Calculated properties

When hexagonal Hf3MoW2N6 (P-62m, No. 189) is calculated with vdW-DF-C09, the density of states within about 0.4 eV of the Fermi energy is 0.378 states/eV per atom. When Zn substituting for In (site 2 of 2) in Zr3Ag3In2 (Pmm2) (1 in 8) is calculated with DFT-r2SCAN, the density of states within about 0.4 eV of the Fermi energy is 0.770 states/eV per atom.